r²SCAN molecular dynamics predicts that one impact of a neutral 15 eV Ar atom on p(2×2) buckled-dimer model of the bare Si0.5Ge0.5(100) surface (incident along the normal, aimed at a point 0.1 Å from the middle of the widest gap between the top atoms, on a line that passes 0.51 Å from Ge 2.9 Å below the top and 1.52 Å from Ge 4.3 Å below the top, slab at 0 K) (remark: not checked against measurements; one trajectory, not a mean) has a residual broken-bond count in the slab of 0.00.
RPBE//rev-vdW-DF2 gives the reaction (CH3)2NNH2* → N(CH3)2* + NH2* on Ru(0001) precovered with 2.9 tmm per nm² (1.02 nm² cell, tmm: trimethylenemethane) (remark: the reactant is unbound in this method, so this means little) an energy barrier for the surface reaction from the adsorbed initial state of 0.83 eV.
LAK on r²SCAN geometries gives a Ga atom (bonded to 5 O at 1.91 to 2.02 Å) in amorphous Ga-Zn oxide (Ga:Zn = 2:1) (defect-free, quenched sample 6) (remark: such values missed their lab check; a learned potential made the glass) a NQCC C_Q for Ga-71 of 25.2 MHz.
harmonic transition-state theory on rev-vdW-DF2 predicts that the reaction CHCHCHCHC* → CCHCHCHC* + H* on Al/Cu-terminated θ-CuAl2(101) (remark: this method missed its lab check on barriers; the surface itself rearranges) has a log₁₀ of the forward rate constant kf (s⁻¹) at 200 °C of 0.8, a log₁₀ of the forward rate constant kf (s⁻¹) at 300 °C of 2.9, a log₁₀ of the forward rate constant kf (s⁻¹) at 400 °C of 4.5 and a 300 °C reverse rate constant per site at unit coverages, log10(k/s⁻¹) of 5.7.
PBEsol on rescaled r²SCAN geometries gives F_i in diniobium nitride (P-31m, no. 162) (under 1 bar of F2, if no compound forms) (remark: not checked against measurements) a log₁₀ ceq (dissolved F atoms per host atom, T = 400 °C) of -2.0 and a log₁₀ ceq (dissolved F atoms per host atom, T = 800 °C) of -2.9.
HSE06 on r²SCAN geometries gives a Zn atom (bonded to 4 O; 3.97 Å from the defect) at an O vacancy with one H 3.8 Å away (charge -1; as H on metal; the missing O was bonded to 1 In, 1 Ga and 2 Zn; the metals nearest to the vacant site are Zn at 1.6 Å, In at 1.6 Å, Zn at 2.1 Å, Zn at 2.4 Å and Ga at 2.9 Å) in amorphous In-Ga-Zn-O (In:Ga:Zn = 1:1:4) (remark: such values missed their lab check; a learned potential made the glass; it may ionize in a larger cell; metals trap two of the electrons, and in HSE06 such forms are almost never as stable as charge +1; the sign means little, as η is near 1) a ⁶⁷Zn quadrupolar coupling constant C_Q of -31.9 MHz.
HSE gives polar Pca2₁ HfO2 containing Na on 6.25% of cation sites together with compensating O-site vacancies on 4.69% of O sites (stress-free, one quasi-random Hf30Na2O61 cell) (remark: not checked against measurements; the polar phase is strongly distorted) a polycrystalline bulk modulus in the Hill approximation of 192 GPa and a Hill average of the shear modulus, μH of 89 GPa.
r²SCAN ΔSCF on r²SCAN+rVV10 geometries gives an F atom (in C4F5; bonded to C; F-C 1.29 Å; one of 3 alike) of reacted octafluorocyclobutane (split into C4F5 (on N and Si) and 3 × F (on Si)) on bare β-Si3N4 (0001) surface (coverage 0.67 per nm²) (remark: its lab check passed, but had no case like this; the surface is metastable, as it has a lower form; other products may be lower) a F 1s core-level binding energy (CLBE, from the surface's pre-adsorption vacuum level, aligned to one measured peak) of 694.00 eV.
r²SCAN+rVV10 predicts that the ligand transfer Cl* + Hhfac → hfac* + HCl, which hands hfac to a top Cu atom (originally bonded to 3 Cl) on CuCl(110) (1.60 nm² cell) (remark: not checked against measurements; the product has a lower form; the whole slab distorted, so it may not be the real surface) has a ΔE_rxn (separated reactants → separated products) of 1.03 eV.
harmonic transition-state theory on r²SCAN+rVV10//rev-vdW-DF2 gives H transfer from adsorbed SiH3 to the Si/Ti-terminated C54-TiSi2(131) surface (unit cell with a < b < c) to give SiH2* and H* (remark: the same calculation in rev-vdW-DF2 missed its lab check on barriers) a log₁₀ of the forward rate constant kf (s⁻¹) at 200 °C of 9.7, a log₁₀ of the forward rate constant kf (s⁻¹) at 300 °C of 10.3, a log₁₀ of the forward rate constant kf (s⁻¹) at 400 °C of 10.8 and a 300 °C reverse rate constant per site at unit coverages, log10(k/s⁻¹) of 9.4.
GGA-PBEsol predicts that a single Sn adatom on the Os(0001) surface (remark: the same calculation in r2SCAN+rVV10 missed its lab check on barriers) has a minimum activation energy for surface diffusion by hopping of 0.119 eV.
r²SCAN on r²SCAN+rVV10 geometries predicts that an N atom (bonded to C and N) of intact adsorbed 1,2,4-triazole on a-SiO2 with F coverage of 4.1 nm⁻² (coverage 0.69 per nm²) (remark: one small patch, and a learned potential made the glass; the surface is metastable, as it has a lower form) has an initial-state Bader charge of N (no core hole) of -0.68 e, a net Bader charge of the core-ionized nitrogen atom, core-hole charge included of -0.70 e and a number of electrons gained by the adsorbate on core-hole formation from Bader analysis, which overestimates the charge transfer of 0.09.
optB86b-vdW on r²SCAN geometries predicts that Ir migration by the vacancy mechanism in RhAl (Pm-3m) (starting from Ir on Al's site and a vacancy of Al, whose lowest pair has Ir moved to Rh's site) (remark: not checked against measurements; the host rearranges differently round the pair and the lone vacancy) has an impurity–vacancy binding energy (positive if attractive) of 0.27 eV.
transition-state theory with Eckart tunneling on PBE0-D3(BJ)//ωB97X-D3(BJ) gives the gas-phase oxidative addition RuH2(PF3)3 + Si2H6 → RuH2(SiH3)2(PF3)3 (remark: the same calculation in ωB97M-V missed its lab check on rates; overstated, as the saddle lies below the reactants; may be far slower at low pressure) a log10(k∞/cm³ molecule⁻¹ s⁻¹) at 100 °C of -12.4, a log10(k∞/cm³ molecule⁻¹ s⁻¹) at 200 °C of -13.0, a log10(k∞/cm³ molecule⁻¹ s⁻¹) at 300 °C of -13.4 and a log10(k∞/cm³ molecule⁻¹ s⁻¹) at 400 °C of -13.7.
GGA-PBEsol predicts that diffusion of the pair of substitutional Cl and a vacancy on Ni sites along the Σ5 (310)[001] symmetric tilt grain boundary in CsCl-type NiAl (remark: not checked against measurements; a lower path may exist) has an Em along [001] of 1.63 eV, an Em along [1-30] of 3.50 eV, a lowest-direction migration energy relative to bulk of -1.16 eV and a migration barrier in the easiest direction minus the bulk's, plus the segregation energy of -3.28 eV.
RPBE//r²SCAN+rVV10 gives the reaction Zr* + F* + SiH4(g) → ZrH* + SiH3F(g) at the added Zr atom (originally bonded to 6 F) on β-ZrF4(100) slab with one ZrF4 unit added (1.54 nm² cell) (remark: not checked against measurements) a ligand-uptake reaction energy of 0.93 eV.
ωB97M-V/C-PCM//B3LYP-D4 with no outer waters and a literature proton hydration energy gives the acid dissociation [Cd(C6H4O2)(H2O)3] ⇌ [Cd(C6H4O2)(OH)(H2O)]⁻ + H2O + H⁺ in aqueous solution (ligand, in any protonation state: catecholate) (remark: the same calculation in ωB97M-V/SMD missed its lab check) a pKa (25 °C) of 9.6.
binary-encounter-Bethe (BEB) theory on Hartree-Fock orbitals with an ωB97M-V threshold gives gaseous SiCl3(O2CH) (name: trichloro(formato)silane) (remark: this method missed its lab check) a peak electron-impact total ionization cross section (TICS) of 14.9 Å².
DD-r²SCAN gives the Li_Ga-Zr_Ga complex in β-gallium oxide (C2/m, no. 12) (in its lowest form at each charge) (remark: its two charges lie on unlike sites or axes; not checked against measurements) a (0/-) defect level above the top of the valence band of 1.98 eV, a shift per unit pressure of the (0/-1) defect level measured from the valence band edge, ET − EV of 15 meV/GPa and a pressure coefficient of EC − ε(0/-1) of 30 meV/GPa.
r²SCAN predicts that the C_O-Lu_Hf complex in monoclinic hafnium oxide (in its lowest form at each charge) (remark: not checked against measurements) has a relaxation volume ΔV_rel of the +2 charge state, Fermi energy at the valence band edge of 1.5 Å3 and a relaxation volume ΔV_rel of the +2 charge state, Fermi energy at the conduction band edge of 3.3 Å3.
DD-PBE0 on HSE06 geometries gives the In_Ga-V_N complex in wurtzite gallium nitride (P63mc, no. 186) (charge +2, spin 1/2, about Cs symmetry, nucleus: Ga with 3 N at 1.88 to 1.89 Å, 3.32 Å from the atom with the most spin, mean of 2 alike) a ⁶⁹Ga quadrupole coupling constant of 89.8 MHz and a ∫(ρ↑ − ρ↓) dV over the atom's Voronoi cell of 0.116 electrons.
LDA gives α-In2Se3-type Ga2SSe2 QL, atomic order Se-Ga-S-Ga-Se (bottom first) (in a form that is polar, but stacked as AbBaC, on its own relaxed lattice) (remark: not checked against measurements) an E − E_polar of 16.27 meV per 5-atom cell.
ωB97X-D3(BJ) predicts that the gas-phase protolysis Mo((CH3)3CN)2Cl2 + CH3OH → Mo((CH3)3CN)2(CH3O)Cl + HCl has a S(products) − S(reactants) at 298 K and 1 bar of -13.5 J/(mol K) and a ΔZPE_rxn of -10.8 kJ mol⁻¹.
r²SCAN on r²SCAN+rVV10 geometries gives a surface Al atom (bonded to 6 Al, and to 2 Co of the adsorbate; 0.7 Å above the adsorbate-free surface's top heavy atom) beside the adsorbed product of the step CCTBA → CO* + C11H10Co2O5* (CCTBA dissociates at its Co-C bond) on bare Al(111) (coverage 0.91 per nm²) (remark: the product may have lower forms) an initial-state Bader charge of Al (no core hole) of 0.39 e and a net Bader charge of the core-ionized aluminum atom, core-hole charge included of -0.78 e.